* the reaction AlH3(N(CH3)3)* → AlH2(N(CH3)3)* + H* on Ir(111) precovered with 1.9 hfac per nm², 1.61 nm² cell, hfac: hexafluoroacetylacetonate: rev-vdW-DF2 (remark: this method missed its lab check on clean surfaces' barriers; the clean surface's value is doubtful; the clean surface's cell may differ in width) change in apparent activation energy relative to the clean surface, both measured from the gas phase -0.36 eV
* AlH3–N(CH3)3 bond cleavage in adsorbed AlH3(N(CH3)3) on Mo(110) precovered by 8.0 Cl/nm², giving AlH3* + N(CH3)3*, cell cross-section 1.12 nm^2: r2SCAN+rVV10//rev-vdW-DF2 (remark: the same calculation in rev-vdW-DF2 missed its lab check on clean surfaces' barriers; the barrier may be too high, as the path starts above the reactants' lowest state; the layer rearranges into a higher form than its reference, and a lower one may exist; the clean surface was searched harder than the layer; only an estimate, as no saddle converged) change in apparent activation energy relative to the clean surface, both measured from the gas phase 2.83 eV
* the reaction Si3H8* → SiH3SiHSiH3* + H* on Co/Si-terminated CoSi(100) precovered with 3.4 CH2CHCH2 per nm², 1.17 nm² cell: rev-vdW-DF2 (remark: this method missed its lab check on clean surfaces' barriers; the layer rearranges into a higher form than its reference, and a lower one may exist; the clean surface's value is doubtful) change in apparent activation energy relative to the clean surface, both measured from the gas phase 1.95 eV
* scission of SiH3CH3* into CH3* and SiH3* on Si-terminated TiSi2 (111) in the C54 structure, precovered with 3.7 N(CH3)2 per nm², cell cross-section 1.36 nm^2: optB88-vdW//rev-vdW-DF2 (remark: the same calculation in rev-vdW-DF2 missed its lab check on clean surfaces' barriers; the layer rearranges into a higher form than its reference, and a lower one may exist; it binds differently on the clean surface) change in apparent activation energy relative to the clean surface, both measured from the gas phase 1.16 eV